First-principles data

reactant complex of the gas-phase reaction MoO2Br2 + Si(OH)(NH2)3 → MoO2(OSi(NH2)3)Br + HBr, singlet; second reactant: a molecular model of a silanol on nitride; surface modeled: silicon nitride; ωB97X-D3(BJ); entropy at 298 K and 1 bar relative to the separated reactants: -195.8 J/(mol K); Mo-N distance (additional bond between the two reactants): 2.35 Å; Mo-N Mayer bond order (additional bond between the two reactants): 0.38; total Hirshfeld charge on the first reactant's atoms: -0.28 e
gaseous ZnMe(CH2tBu), name: methyl(neopentyl)zinc; B2GP-PLYP-D3(BJ)//ωB97X-D3(BJ); vertical ionization energy: 8.77 eV
solution-phase equilibrium C3H10N2 + [Zn(H2O)6]²⁺ ⇌ [Zn(C3H10N2)(H2O)4]²⁺ + 2 H2O (solvent: water), ligand, in any protonation state: 1,3-diaminopropane; r2SCAN-D4/SMD//B3LYP-D4 with 12 explicit outer waters (remark: the same calculation in ωB97M-V/SMD missed its lab check; the method's mean absolute error on like measurements is 1.9 log units); log10 of the binding constant at 25 °C: 7.5
amorphous InGaZnO4 (cooled at 270 K/ps), hydroxyl's O at an O vacancy holding two H (charge +2); HSE06 on r2SCAN geometries (remark: such values missed their lab check; a learned potential made the glass; some sites include a lasting rearrangement of the glass); size of the quadrupole coupling C_Q of ¹⁷O (mean over 8 sites): 5.42 MHz; size of the quadrupole coupling C_Q of ¹⁷O (lowest of 8 sites): 4.13 MHz; size of the quadrupole coupling C_Q of ¹⁷O (highest of 8 sites): 6.23 MHz; scatter (1σ) of the size of the quadrupole coupling C_Q of ¹⁷O (over 8 sites): 0.77 MHz